Computed values

compound  space group  case  functional  remark  result
ZnBeS2  Pmc21  electrons  r2SCAN + SOC  -  peak τ-scaled power factor σS²/τ at 300 K under the constraint abs(S) ≥ 100 μV K⁻¹ 10 ×10¹⁰ W/(m K² s); peak τ-scaled power factor σS²/τ at 600 K under the constraint abs(S) ≥ 100 μV K⁻¹ 43 ×10¹⁰ W/(m K² s)
La3TaO7  P-1  holes  r2SCAN + SOC  The holes are so heavy that they may hop rather than move in bands, which the calculation assumes  maximum power factor per unit relaxation time (PF/τ) at 300 K 11 ×10¹⁰ W/(m K² s); maximum power factor per unit relaxation time (PF/τ) at 600 K 13 ×10¹⁰ W/(m K² s); maximum power factor per unit relaxation time (PF/τ) at 900 K 13 ×10¹⁰ W/(m K² s)
Sc$_{3}$RhC$_{4}$  C2/m  hole carriers  r2SCAN + SOC  The undoped crystal's own electrons and holes change the coefficient by 10 μV/K or more up to 10²¹ per cm³ at 300 K, up to 10²¹ at 600 K and up to 10²¹ at 900 K, and the second set's often at heavier doping and lower temperature too. Those values hang on the overlap, and on giving electrons and holes the same relaxation time. r2SCAN can close a real gap  maximum power factor per unit relaxation time (PF/τ) at 300 K 6.4 ×10¹⁰ W/(m K² s); maximum power factor per unit relaxation time (PF/τ) at 600 K 13 ×10¹⁰ W/(m K² s); maximum power factor per unit relaxation time (PF/τ) at 900 K 13 ×10¹⁰ W/(m K² s)
Sr(SCN)$_{2}$ (strontium thiocyanate)  C2/c  hole carriers  HSE06 + SOC  -  maximum power factor per unit relaxation time (PF/τ) at 300 K 13 ×10¹⁰ W/(m K² s); maximum power factor per unit relaxation time (PF/τ) at 600 K 21 ×10¹⁰ W/(m K² s); maximum power factor per unit relaxation time (PF/τ) at 900 K 24 ×10¹⁰ W/(m K² s)
Ag$_{3}$Bi$_{3}$SnSe$_{8}$  R$\bar{3}$m  hole carriers  HSE06 + SOC  -  peak τ-scaled power factor σS²/τ at 300 K under the constraint abs(S) ≥ 100 μV K⁻¹ 17 ×10¹⁰ W/(m K² s)
Tl$_{2}$CdSnTe$_{4}$  I$\bar{4}$2m  hole carriers  r2SCAN + SOC  The undoped crystal's own electrons and holes change the coefficient by 10 μV/K or more up to 10¹⁸ per cm³ at 600 K and up to 10¹⁹ at 900 K, and the second set's often at heavier doping and lower temperature too. Those values, of which some even have their sign reversed, hang on the gap, and on giving electrons and holes the same relaxation time. r2SCAN usually makes a gap too narrow. HSE06 gives these bands a gap of 0.68 eV  maximum power factor per unit relaxation time (PF/τ) at 300 K 3.4 ×10¹⁰ W/(m K² s); maximum power factor per unit relaxation time (PF/τ) at 600 K 9.1 ×10¹⁰ W/(m K² s); maximum power factor per unit relaxation time (PF/τ) at 900 K 17 ×10¹⁰ W/(m K² s)
Ca$_{2}$SnO$_{2}$S$_{2}$  C2/m  electrons as charge carriers  r2SCAN + SOC  -  maximum power factor per unit relaxation time (PF/τ) at 300 K 13 ×10¹⁰ W/(m K² s); maximum power factor per unit relaxation time (PF/τ) at 600 K 26 ×10¹⁰ W/(m K² s); maximum power factor per unit relaxation time (PF/τ) at 900 K 36 ×10¹⁰ W/(m K² s)
BaSrAg$_{2}$As$_{2}$  P$\bar{3}$m1  hole carriers  r2SCAN + SOC  The undoped crystal's own electrons and holes change the coefficient by 10 μV/K or more up to 10¹⁸ per cm³ at 600 K and up to 10¹⁹ at 900 K, and the second set's often at heavier doping and lower temperature too. Those values hang on the gap, and on giving electrons and holes the same relaxation time. r2SCAN usually makes a gap too narrow. HSE06 gives these bands a gap of 0.52 eV  peak τ-scaled power factor σS²/τ at 300 K under the constraint abs(S) ≥ 100 μV K⁻¹ 4.2 ×10¹⁰ W/(m K² s)
SnSe$_{5}$  C2/m  hole carriers  HSE06 + SOC  -  maximum power factor per unit relaxation time (PF/τ) at 300 K 16 ×10¹⁰ W/(m K² s); maximum power factor per unit relaxation time (PF/τ) at 600 K 38 ×10¹⁰ W/(m K² s); maximum power factor per unit relaxation time (PF/τ) at 900 K 60 ×10¹⁰ W/(m K² s)
ZnIn2TeSe3  P1  holes  r2SCAN + SOC  -  peak τ-scaled power factor σS²/τ at 300 K under the constraint abs(S) ≥ 100 μV K⁻¹ 4.7 ×10¹⁰ W/(m K² s); peak τ-scaled power factor σS²/τ at 600 K under the constraint abs(S) ≥ 100 μV K⁻¹ 19 ×10¹⁰ W/(m K² s)
Ag$_{3}$PSe$_{4}$  Pmn2$_{1}$  electrons as charge carriers  HSE06 + SOC  -  maximum power factor per unit relaxation time (PF/τ) at 300 K 3.4 ×10¹⁰ W/(m K² s); maximum power factor per unit relaxation time (PF/τ) at 600 K 11 ×10¹⁰ W/(m K² s); maximum power factor per unit relaxation time (PF/τ) at 900 K 20 ×10¹⁰ W/(m K² s)
LaY$_{3}$Sc$_{4}$O$_{12}$  Pm  hole carriers  r2SCAN + SOC  -  maximum power factor per unit relaxation time (PF/τ) at 300 K 10 ×10¹⁰ W/(m K² s); maximum power factor per unit relaxation time (PF/τ) at 600 K 17 ×10¹⁰ W/(m K² s); maximum power factor per unit relaxation time (PF/τ) at 900 K 19 ×10¹⁰ W/(m K² s)
Zr(AsO$_{4}$)F  C2/m  hole carriers  HSE06 + SOC  The holes are so heavy that they may hop rather than move in bands, which the calculation assumes  maximum power factor per unit relaxation time (PF/τ) at 300 K 14 ×10¹⁰ W/(m K² s); maximum power factor per unit relaxation time (PF/τ) at 600 K 17 ×10¹⁰ W/(m K² s); maximum power factor per unit relaxation time (PF/τ) at 900 K 18 ×10¹⁰ W/(m K² s)
BaSc2(SeO3)4  P-1  holes  r2SCAN + SOC  -  maximum power factor per unit relaxation time (PF/τ) at 300 K 8.1 ×10¹⁰ W/(m K² s); maximum power factor per unit relaxation time (PF/τ) at 600 K 12 ×10¹⁰ W/(m K² s); maximum power factor per unit relaxation time (PF/τ) at 900 K 13 ×10¹⁰ W/(m K² s)
SrLuCuS$_{3}$  Cmcm  electrons as charge carriers  r2SCAN + SOC  -  maximum power factor per unit relaxation time (PF/τ) at 300 K 3.7 ×10¹⁰ W/(m K² s); maximum power factor per unit relaxation time (PF/τ) at 600 K 11 ×10¹⁰ W/(m K² s); maximum power factor per unit relaxation time (PF/τ) at 900 K 19 ×10¹⁰ W/(m K² s)
BaAgAlF6  P312  holes  HSE06 + SOC  The holes are so heavy that they may hop rather than move in bands, which the calculation assumes  maximum power factor per unit relaxation time (PF/τ) at 300 K 3.0 ×10¹⁰ W/(m K² s); maximum power factor per unit relaxation time (PF/τ) at 600 K 2.4 ×10¹⁰ W/(m K² s); maximum power factor per unit relaxation time (PF/τ) at 900 K 1.9 ×10¹⁰ W/(m K² s)